Computed values

InGaSb<sub>2</sub> (No. 115), 3:3 superlattice / r2SCAN meta-GGA / density: 5.565 g/cm³ / mean distance to the nearest neighbour: 2.737 Å / lattice constant a: 4.490 Å / lattice constant c: 19.01 Å / mean distance from In to its 4 nearest neighbours: 2.810 Å / mean distance from Ga to its 4 nearest neighbours: 2.688 Å